DFT results

compound; space group; system; theory; remark; result
AuInGeSe2S2; C2; -; GLLB-SC; -; electron band mass 0.16 m0
tetragonal CoIn3; P42/mnm; +2.25% uniaxial strain along [110]; r²SCAN; -; strain averaged over the two transverse directions -0.626 %
rhombohedral Al4As4GaP; R3m; -; GGA-PBEsol; -; electron band mass 0.33 m0
orthorhombic In3Ir3NbTa2; Amm2; -; r²SCAN; -; E_form -0.33 eV/atom
Sr4MgSe5; I4/mmm; -; OFR2; -; electron band mass 0.43 m0
cubic FeHfHg4; F-43m; -; HISS; -; total magnetic moment per atom 0.32 μB/atom
Ni6Ga2Zn; C2/m; -; GGA-PBEsol; -; minimum optical phonon frequency ω_min at the Γ point (imaginary modes negative) -78.84 cm^-1
IrCo3CuAl3; P4mm; -; r²SCAN+rVV10; -; total magnetic moment per atom 0.54 μB/atom
cubic AsBa4Se3; Pm-3m; -; rMS-RPBEl; -; electronic DOS in a window of about ±0.2 eV centered on the Fermi energy 0.599 states/eV per atom
monoclinic CaPb2SrTe4; P2/m; -; HSE; -; volume per atom 35.1 Å3/atom
trigonal SSe7V2Zr2; P3m1; -; rev-vdW-DF2; -; E_form -0.93 eV/atom
Na2PbI4; Imma; Imma order with 62% unlike pairs; HSE; -; "ρ 4.635 g/cm^3; average nearest-neighbor distance 3.187 Å; unit cell dimension a 9.228 Å; b 12.72 Å; lattice parameter c 9.292 Å"
tetragonal F4O2Rb2Te; I4/m; -; GGA-PBEsol; -; electron band mass 0.89 m0
tetragonal Hg2S7Zn5; I-4m2; -; GGA-PBEsol; -; "second-order elastic constant C33 98.75 GPa; second-order elastic constant C44 36.65 GPa; Hill-averaged Poisson ratio 0.335; speed of sound (longitudinal, polycrystalline) 4.487 km/s; v_t (polycrystal) 2.238 km/s; θ_D from elastic constants 271.8 K"
TiSnS2Se2; P-3m1; -; rev-vdW-DF2; -; volume per atom 22.6 Å3/atom
tetragonal Se4VZn2; I-4; +1.2% biaxial strain in the (001) plane; r²SCAN; -; total magnetic moment per atom 0.14 μB/atom
rhombohedral CuPSSi; R3m; -; HSE; -; "E_onset (α = 10 μm⁻¹) 2.974 eV; 589 nm reflectivity 26.68 %; n(589 nm) 3.131; k (589 nm) 0.132; n(193 nm) 2.094; k (193 nm) 2.101"
A15 Nb3Rh; -; -; GW (G0W0@PBEsol); -; electronic DOS in a window of about ±0.2 eV centered on the Fermi energy 0.595 states/eV per atom
tetragonal Ba2H2Se; I4/mmm; +1.6% uniaxial strain along [100], other dimensions held; GGA-PBEsol; doubtful: two programs disagree under PBEsol; harmonic average of the effective mass of holes over crystal directions 2.261 m0
trigonal Co7CuMoTa3; P3m1; -; PET-OMat-S (machine-learned potential); -; "Hill shear modulus 87.77 GPa; modulus of elasticity (Hill average) 231.1 GPa; second-order elastic constant C11 358.0 GPa; second-order elastic constant C12 137.7 GPa; second-order elastic constant C13 138.1 GPa; second-order elastic constant C33 348.0 GPa"
tetragonal Ag7Cu; P4/mmm; -; GFN1-xTB (tight binding); -; bulk elastic modulus 110 GPa
orthorhombic As5B2Ga2In; Imm2; -; HSE; -; computed lowest direct bandgap 0.655 eV
K2CN2; I4/mmm; -; DD-r²SCANH; -; computed E_g 5.44 eV
tetragonal BaNdO5V2; P4/mmm; -; MS-B86bl; doubtful; "electronic DOS in a window of about ±0.2 eV centered on the Fermi energy 0.873 states/eV per atom; spin polarisation in the vicinity of the Fermi level 85.01 %"